Simulation summary

Compound & Symmetry & Case & Functional & Remark & Result \\
\hline
WSi$_2$ (tungsten disilicide) & Pnma & - & r2SCAN+rVV10 & - & density of states within about 0.4 eV of the Fermi energy 0.092 states/eV per atom \\
RhNb$_2$Ta$_3$ & P4/mmm & - & DFT-PBEsol & - & cell volume per atom 16.9 A^3/atom \\
Ge$_2$H$_6$O$_2$S & Cmcm & - & LAK & - & electron effective mass m* 0.75 m_0 \\
Bi$_3$ScSe$_4$Te$_2$ & Cm & - & rev-vdW-DF2 & - & m$_h$* (harmonic average over directions) 0.481 m_0 \\
BaRuO$_3$ (barium ruthenate) & P2$_1$/m & keeping the SrRuO$_3$ lattice & DFT (r2SCAN) & - & elastic Debye temperature θ$_D$ 445.2 K \\
Sn$_2$Ni$_5$ & P4/mmm & - & DFT-PBEsol & - & C$_{33}$ 208.2 GPa; C$_{44}$ 84.32 GPa; ν$_{VRH}$ 0.347; v$_L$ (polycrystal) 5.054 km/s; polycrystalline transverse sound velocity 2.446 km/s; elastic Debye temperature θ$_D$ 341.5 K \\
BaAl2S4 & I422 & - & hybrid DFT (HSE06) & - & formation energy from the elements -1.65 eV/atom \\
Hf3Pd & Pm-3n & - & hybrid DFT (HSE06) & doubtful: it includes the strain energy of another functional's geometry & formation energy from the elements -0.27 eV/atom \\
CO2-III & Cmce & - & BEEF-vdW & - & electron effective mass m* 0.73 m_0 \\
Ag2Co5Cu & Cmmm & - & PET-OMat-S (machine-learned potential) & without LO-TO splitting & ω$_{max}$(Γ) 261 cm⁻¹ \\
Zn$_3$Cd$_2$Se$_3$Te$_2$ & R3m & P = 1 GPa & PET-OMAD-S (machine-learned potential) & - & cell volume per atom 26.4 A^3/atom \\
Ga$_2$ZnIr$_2$Co$_2$Ru & P4mm & - & MACE-MPA-0 (machine-learned potential) & without LO-TO splitting & ω$_{max}$(Γ) 228 cm⁻¹ \\
Cu$_7$Ni$_2$ & Immm & keeping the Ag$_2$Cu$_7$ lattice & DFT (r2SCAN) & - & total magnetic moment per atom 0.14 μB/atom \\
GaRuPdHf & F-43m & - & rMS-RPBEl & - & density of states within about 0.2 eV of the Fermi energy 0.646 states/eV per atom; average v$_F$ 4.118 10⁵ m/s \\
Al$_5$Mn$_3$ & Cmmm & - & MS-PBEl & - & theoretical band gap E$_g$ 0.00 eV \\
AlB2N3 & Cm & at 4.5 GPa & r2SCAN+rVV10 & doubtful & m$_h$* (harmonic average over directions) 1.065 m_0 \\
BiMnLi & P4/nmm & - & PET-OMat-S (machine-learned potential) & - & cell volume per atom 24.7 A^3/atom \\
AlPbZnZr & Pmmm & (001) biaxial strain, ε = -1.6% & DFT-PBEsol & - & cell volume per atom 18.9 A^3/atom \\
La$_4$Ge$_2$SSe & Cmmm & - & hybrid DFT (HSE06) & without LO-TO splitting & ω$_{max}$(Γ) 215 cm⁻¹ \\
Ta2PdNi3Al2 & P3m1 & - & DFT (r2SCAN) & doubtful: the average over energy may be far from the value at the Fermi level itself, and can even change the other way & density of states within about 0.2 eV of the Fermi energy 0.501 states/eV per atom \\
Al$_2$Mn$_3$PdZr$_2$ & P3m1 & spin polarization neglected & DFT-PBEsol & - & density of states within about 0.2 eV of the Fermi energy 1.089 states/eV per atom; energy difference ΔE with respect to the ferromagnetically initialised state 16.95 meV per Mn atom \\
MnMoS4Cl & P4/nmm & - & r2SCAN+rVV10 & - & bulk modulus K 29 GPa \\
Cu$_3$FeZr$_4$ & P4/mmm & - & hybrid DFT (HSE06) & - & cell volume per atom 17.5 A^3/atom \\
YMn2Co2 & I4/mmm & +1% biaxial strain in the (110) plane & DFT (r2SCAN) & doubtful & relative change in the (110) interplanar spacing -0.720 % \\